First-principles data

1. Rb2RhCo2S4 (space group Fmmm), Fe_Co center, 1 in 8: PBEsol net spin magnetization integrated over the cell 13 Bohr magnetons, max. atomic spin moment m_s 2.154 Bohr magnetons
2. Na2LiTlCl6 (space group R3), Vac_Na^{0} center (site 2 of 2), 40-atom cell: LDA (remark: doubtful: the moment doesn't fit the electron count, so bands are partly filled on this k-mesh) net spin magnetization integrated over the cell 0.688 Bohr magnetons, max. atomic spin moment m_s 0.055 Bohr magnetons
3. beta-Li3TaO4 (space group C2/c), Ni_Li center (site 1 of 3), 1 in 12: r2SCAN+rVV10 net spin magnetization integrated over the cell 1 Bohr magnetons, max. atomic spin moment m_s 1.015 Bohr magnetons
4. Cs4HgP2 (space group R-3m), P_Hg^{0} center, 28-atom cell: r2SCAN+rVV10 net spin magnetization integrated over the cell 1 Bohr magnetons, max. atomic spin moment m_s 0.178 Bohr magnetons
5. M'-type GdTaO4, Ti_Gd center, 1 in 4: HLE17 (remark: doubtful) net spin magnetization integrated over the cell 20 Bohr magnetons, max. atomic spin moment m_s 6.658 Bohr magnetons
6. tetragonal WO3 (space group P4/ncc), Ir_W center, 1 in 8: r2SCAN (remark: doubtful: the moment doesn't fit the electron count, so bands are partly filled on this k-mesh) net spin magnetization integrated over the cell 2.778 Bohr magnetons, max. atomic spin moment m_s 0.942 Bohr magnetons
7. Mo4Cr2S4AsSe7 (space group Pm), close pair: r2SCAN+rVV10 (remark: doubtful: the moment doesn't fit the electron count, so bands are partly filled on this k-mesh) net spin magnetization integrated over the cell 8.598 Bohr magnetons, max. atomic spin moment m_s 2.425 Bohr magnetons
8. Fe5Al2Si (space group Fmmm), Si_Fe^{0} center (14-fold site), 32-atom cell: PBEsol (remark: doubtful: the cell, or its vacuum, may be too small for this result) net spin magnetization integrated over the cell 0.099 Bohr magnetons, spin polarization near the Fermi level 0.34 %
9. ordered W0.2Mo0.8S0.8Se1.2, Br_Se center (site 1 of 6) in a sheet, 1 in 12: LDA (remark: doubtful) net spin magnetization integrated over the cell 0.275 Bohr magnetons, max. atomic spin moment m_s 0.071 Bohr magnetons
10. YAP (YAlO3), Sn_Al center, 1 in 8: LDA net spin magnetization integrated over the cell 0.943 Bohr magnetons, max. atomic spin moment m_s 0.329 Bohr magnetons
11. Mg2ZnO3 (space group Cmmm), neutral Mg vacancy (site 3 of 3), 48-atom cell: r2SCAN+D3(BJ) (remark: doubtful) net spin magnetization integrated over the cell 0.438 Bohr magnetons, max. atomic spin moment m_s 0.041 Bohr magnetons
12. Mg3V2O8 (space group Cmce), W_V center, 1 in 4: PBEsol+SOC net spin magnetization integrated over the cell 0.999 Bohr magnetons, max. atomic spin moment m_s 0.787 Bohr magnetons, maximum absolute local orbital moment 0.009 Bohr magnetons
13. VPdTe4, Fe substituting for V in a sheet, 1 in 6: HSE06 (remark: doubtful) net spin magnetization integrated over the cell 7.108 Bohr magnetons
14. AsS2 (space group P21), Fe_S center (site 4 of 8), 1 in 16: PBEsol+SOC net spin magnetization integrated over the cell 2.002 Bohr magnetons, max. atomic spin moment m_s 2.087 Bohr magnetons, maximum absolute local orbital moment 0.071 Bohr magnetons
15. In2Ga5As6Sb (space group Imm2), Ga_As^{0} center (site 4 of 6), 28-atom cell: r2SCAN (remark: doubtful) net spin magnetization integrated over the cell 0.422 Bohr magnetons, max. atomic spin moment m_s 0.040 Bohr magnetons
16. Na3LuCl6 (space group R-3), Lu_Na^{0} center (site 1 of 2), 30-atom cell: optPBE-vdW (remark: doubtful: the moment doesn't fit the electron count, so bands are partly filled on this k-mesh) net spin magnetization integrated over the cell 1.875 Bohr magnetons, max. atomic spin moment m_s 0.589 Bohr magnetons